According to DD-PBE0 on HSE06 geometries, vanadium (V, which isn't a vacancy) on B's site in BN (space group F-43m) (charge -1, spin 3/2, about C3v symmetry) has a total boron spin population of 0.43 electrons, a total nitrogen spin population of 0.34 electrons and a total vanadium spin population of 2.23 electrons.

According to RPBE//rev-vdW-DF2, the reaction Ru(dmpd)2* + O* → Ru(CH3C(CH)CHC(CH2)CH3)(dmpd)* + OH* on Ru(10-15) precovered with 5.9 O per nm² (1.69 nm² cell, dmpd: 2,4-dimethylpentadienyl) (remark: the layer rearranges into a higher form than its reference, and a lower one may exist; the search may have missed a lower arrangement of the layer; it binds differently on the clean surface; the clean surface's cell may differ in width) has an ETS(covered) − ETS(clean), both relative to the gas phase of 3.36 eV.

According to r2SCAN+rVV10, trisilylamine adsorbed on Si(111), with one Cl on each top Si atom (intact molecule, surface coverage 0.87 nm^-2) has a sum of the net atomic Bader charges over the adsorbate of 0.02 e and an adsorption-induced change in vacuum level, ΔE_vac of 0.04 eV.

At the LAK on r2SCAN geometries level, a Ga atom (bonded to 4 O; 3.39 Å from the defect) at interstitial H (charge -1; as H on metal; nearest metals Ga at 1.7 Å, Ga at 1.9 Å, Ga at 2.8 Å, Ga at 3.2 Å and Ga at 3.3 Å) in Ga2O3 in the amorphous state (remark: such values missed their lab check; a learned potential made the glass; usually not the lowest form at this charge) shows a ⁷¹Ga quadrupole coupling constant (C_Q) of -15.1 MHz.

At the HISS level, an Al vacancy near the SiO2/Al0.25Ga0.75N interface, polar faces of Al0.25Ga0.75N (5.8 Å into the Al0.25Ga0.75N from interface 1, the metal face, (0001), of Al0.25Ga0.75N against SiO2, at a site bonded to 4 N, Fermi level at the VBM of Al0.25Ga0.75N, against fcc Al) (remark: one site in one model; the defect moves or rebonds away from this site; not converged with the cell's size; a hybrid's energy for a metal is a doubtful reference; not checked against measurements) shows a ΔEf, charge state +2 of 7.22 eV.

According to LAK ΔSCF on r2SCAN geometries, a Zn atom (with a share of the trapped electrons; neighbours O at 1.96, 2.00 and 2.17 Å; nearest metal Zn at 2.57 Å; 1.63 Å from the defect) at an O vacancy (charge 0; the missing O was bonded to 4 Zn; nearest metals Zn at 1.6 Å, Zn at 1.8 Å, Zn at 1.9 Å, Zn at 2.6 Å and Ga at 3.5 Å) in amorphous In-Ga-Zn-O (In:Ga:Zn = 1:3:6) (remark: not checked against measurements; a learned potential made the glass) has a ΔBE(Zn 2p) relative to the Zn mean in the defect-free film of -0.07 eV.

At the ωB97X-D3(BJ) level, the gas-phase proton-transfer reaction SiCl(OH)3 + H2O → Si(OH)4 + HCl shows a length of the newly formed Si–O bond in the first product of 1.64 Å, a Mayer bond order of the new Si-O bond in the first product of 1.25, a first product's Hirshfeld charge on silicon of 0.57 e, a length of the newly formed H–Cl bond in the second product of 1.28 Å and a H–Cl Mayer bond order in the second product (new bond) of 0.99.

According to r2SCAN, the boron–vacancy complex (B_Mg–V_Mg) in MgO (magnesium monoxide) (space group Fm-3m) (charge -1, Cs symmetry, local vibrational mode: the 2nd highest of 4) has a proportion of the vibrational mode's kinetic energy localised on the boron of the defect of 0.65, a KE(O)/KE(mode) for O at 1.39 Å from defect B (higher ratio of 2 such atoms) of 0.14, a KE(O)/KE(mode) for O at 1.39 Å from defect B (lower ratio of 2 such atoms) of 0.14, a squared amplitude of the normalised mass-weighted eigenvector on one O atom at a distance of 1.46 Å from the defect B of 0.03 and an angle of the mode eigenvector to a ⟨111⟩ axis at the defect's boron atom of 25 deg.

At the DD-PBE0 on HSE06 geometries level, a lithium substitutional (Li_C) in diamond (carbon) (charge 0, spin 3/2, about C3v symmetry, nucleus: C with 4 C at 1.53 to 1.55 Å, 4.52 Å from the atom with the most spin, mean of 6 alike) shows a carbon-13 contact hyperfine coupling of 8.59 MHz, a dipolar ¹³C hyperfine coupling constant T (A∥ = a_iso + 2T) of 1.73 MHz and a net unpaired spin inside the atomic Voronoi polyhedron of 0.036 electrons.

According to LAK on r2SCAN geometries, a Zn atom (bonded to 4 O; 3.88 Å from the defect) at an O vacancy holding two H (charge 0; as two H on metals; the missing O was bonded to 3 In and 1 Ga; nearest metals Ga at 1.8 Å, In at 2.3 Å, In at 2.4 Å, In at 2.5 Å and In at 3.6 Å) in amorphous In-Ga-Zn-O (In:Ga:Zn = 10:1:1) (remark: such values missed their lab check; a learned potential made the glass; includes a lasting rearrangement of the glass) has a C_Q(⁶⁷Zn) of -25.8 MHz.

According to r2SCAN+rVV10 with HSE06 band edges, a boron atom occupying a selenium lattice site (B_Se) in orthorhombic diantimony triselenide (substitutional on Wyckoff letter c (multiplicity 4), antimony coordination number 5, mean neighbour distance 3.00 Å) (remark: a lower state may be missing) has a highest stable charge state of 5 e.

According to r2SCAN, the magnesium–vacancy complex (Mg_Zn–V_Zn) in sphalerite (zinc monosulfide) (in the lowest-energy configuration along its migration path) (remark: a rival form or path lies close; not checked against measurements) has a min eig(Pij), elastic dipole tensor, q = -2, EF − E_VBM = 0 (positive for expansion) of -2.1 eV, an intermediate principal value of the elastic dipole tensor (positive = expansive) for charge state -2, Fermi level at the VBM of -1.5 eV and a largest elastic dipole eigenvalue at charge -2, Fermi energy at the valence-band maximum (positive if the lattice expands) of -1.3 eV.